Calculated properties

Calculations on a sheet of W2Te3S with PBEsol yield an enthalpy of mixing from the two-dimensional end members WTe₂ and WS₂ of the same structure type of 3.22 meV/atom.